crystal, space group, case, theory, result
trigonal RhPtNiAl3, #156, (0001) plane strained biaxially by -1.5%, HISS, theoretical Eg 0.00 eV
trigonal CrHfAs2, #164, (0001) plane strained biaxially by -2%, r2SCAN meta-GGA, volume per atom 18.0 Å³/atom
TiPt2Se5Te, Cm, on the lattice of ZrPt2Se5Te, r²SCAN+SOC, theoretical Eg 0.20 eV
KGaSe2, I-42d, -, PET-MAD-S 1.6 (machine-learned potential), B0 28 GPa